PBEsol predicts that Ag2TaNbO6 (space group R3) (+2% biaxial strain in the (0001) plane) has a hole mass (harmonic mean over directions) of 2.064 m_e, an energy relative to the unstrained cell of 6.425 meV/atom and a mean in-plane stress, positive in tension of 4.413 GPa.
PBE+D3(BJ) gives trigonal ordered In0.75Ga0.25Se0.75S0.25 (space group No. 156) (uniaxial strain ∥ [11-20]: +2.4%) (remark: doubtful: the gap is so narrow that the bands may be inverted) a hole mass (harmonic mean over directions) of 0.102 m_e.